First-principles data

- cubic SrTiO3 (Pm-3m) with a 4.17% Cl fraction on the O sublattice (2.1×10²¹ cm⁻³), periodic array of neutral dopants, at the undoped r2SCAN lattice, no spin-orbit coupling: DFT-r2SCAN (remark: the same calculation in HSE06 missed its lab check; forms that distort the whole host were lower) optical effective mass (undoped host with as many electrons in rigid bands) 0.783 m_e, unscreened plasma energy (undoped host with as many electrons in rigid bands) 1.92 eV
- AlP (F-43m) with Zn on 6.25% of the Al sites (1.5×10²¹ cm⁻³), periodic array of neutral dopants, at the undoped r2SCAN lattice, no spin-orbit coupling: DFT-r2SCAN (remark: the same calculation in HSE06 missed its lab check) optical effective mass (undoped host with as many holes in rigid bands) 0.666 m_e, unscreened plasma energy (undoped host with as many holes in rigid bands) 1.77 eV
- Si3Ge (P-4m2) with a substitutional Al concentration of 1.9×10²⁰/cm³ (0.521% of Si lattice sites), ordered alloy, periodic array of neutral dopants, site beside 2 Si and 2 Ge, at the undoped r2SCAN lattice, site symmetry mm2, no spin-orbit coupling: LAK on r2SCAN geometries (remark: the same calculation in HSE06 missed its lab check; another form is close in energy, and other methods may prefer it) optical effective mass (undoped host with as many holes in rigid bands) 0.328 m_e, unscreened plasma energy (undoped host with as many holes in rigid bands) 0.890 eV
- SiGe (F-43m) with Be on 3.12% of the Ge sites (7.3×10²⁰ cm⁻³), ordered alloy, periodic array of neutral dopants, at the undoped r2SCAN lattice, no spin-orbit coupling: LAK on r2SCAN geometries (remark: the same calculation in HSE06 missed its lab check) optical effective mass (undoped host with as many holes in rigid bands) 0.363 m_e, unscreened plasma energy (undoped host with as many holes in rigid bands) 2.36 eV
- InAlP2:Se (space group P-4m2) with Se substituting 3.12% of P, [Se_P] = 6.8×10²⁰ cm⁻³, ordered alloy, periodic array of neutral dopants, at the undoped r2SCAN lattice, no spin-orbit coupling: HSE06 on r2SCAN geometries (remark: this method missed its lab check; the sampled k-points may miss some valleys) optical effective mass (undoped host with as many electrons in jellium) 0.415 m_e, unscreened plasma energy (undoped host with as many electrons in jellium) 1.50 eV
- heavily doped AlP (F-43m) with 3.12% substitution of P by Se ([Se] = 7.6×10²⁰ cm⁻³), periodic array of neutral dopants, at the undoped r2SCAN lattice, no spin-orbit coupling: HSE06 on r2SCAN geometries (remark: this method missed its lab check) optical effective mass (undoped host with as many electrons in rigid bands) 0.408 m_e, unscreened plasma energy (undoped host with as many electrons in rigid bands) 1.60 eV
- heavily doped AlAs (F-43m) with 1.56% substitution of Al by Zn ([Zn] = 3.4×10²⁰ cm⁻³), periodic array of neutral dopants, at the undoped r2SCAN lattice, no spin-orbit coupling: LAK on r2SCAN geometries (remark: the same calculation in HSE06 missed its lab check) optical effective mass (undoped host with as many holes in rigid bands) 0.553 m_e, unscreened plasma energy (undoped host with as many holes in rigid bands) 0.923 eV
- InAlP2 (P-4m2) with Cd on 12.5% of the In sites (1.4×10²¹ cm⁻³), ordered alloy, periodic array of neutral dopants, at the undoped r2SCAN lattice, no spin-orbit coupling: LAK on r2SCAN geometries (remark: the same calculation in HSE06 missed its lab check) optical effective mass (undoped host with as many holes in rigid bands) 0.733 m_e, unscreened plasma energy (undoped host with as many holes in rigid bands) 1.60 eV
- heavily doped AlAs (F-43m) with 1.56% substitution of Al by Be ([Be] = 3.4×10²⁰ cm⁻³), periodic array of neutral dopants, at the undoped r2SCAN lattice, no spin-orbit coupling: DFT-r2SCAN (remark: the same calculation in HSE06 missed its lab check) optical effective mass (undoped host with as many holes in rigid bands) 0.539 m_e, unscreened plasma energy (undoped host with as many holes in rigid bands) 0.935 eV
- InAlP2 (P-4m2) at a substitutional Sn doping level of 1.4×10²¹/cm³ (12.5% of In positions), ordered alloy, periodic array of neutral dopants, at the undoped r2SCAN lattice, no spin-orbit coupling: DFT-r2SCAN (remark: the same calculation in HSE06 missed its lab check) optical effective mass (undoped host with as many electrons in rigid bands) 0.446 m_e, unscreened plasma energy (undoped host with as many electrons in rigid bands) 2.05 eV
- BP (F-43m) with C on 1.56% of the B sites (6.7×10²⁰ cm⁻³), periodic array of neutral dopants, at the undoped r2SCAN lattice, no spin-orbit coupling: DFT-r2SCAN (remark: the same calculation in HSE06 missed its lab check) optical effective mass (undoped host with as many electrons in rigid bands) 0.376 m_e, unscreened plasma energy (undoped host with as many electrons in rigid bands) 1.57 eV
- InAlP2 (P-4m2) at a substitutional Si doping level of 1.4×10²¹/cm³ (12.5% of In positions), ordered alloy, periodic array of neutral dopants, at the undoped r2SCAN lattice, no spin-orbit coupling: TASK on r2SCAN geometries (remark: the same calculation in HSE06 missed its lab check; the sampled k-points may miss some valleys) optical effective mass (undoped host with as many electrons in jellium) 0.455 m_e, unscreened plasma energy (undoped host with as many electrons in jellium) 2.03 eV